{"compound": "perovskite-phase SrTiO3 with Ba occupying 4 of the Sr sites and Zr occupying 4 of the Ti sites in 8 formula units", "system": "P1, one SQS, σij = 0", "method": "r2SCAN+rVV10", "remark": "not checked against measurements", "average distance from Zr to its bonded neighbors [Å]": 2.081, "shortest bond distance involving zirconium [Å]": 2.026, "CN_eff(Zr)": 5.9, "max. Zr displacement from ideal site [Å]": 0.06, "max. O displacement from ideal site [Å]": 0.42}